DFT results

rhombohedral TaTlO3 (space group No. 148) by HSE06 => atomic volume 20.6 A^3/atom
rhombohedral Ga3Na2N3H2 (space group No. 160) by HSE06 => atomic volume 11.9 A^3/atom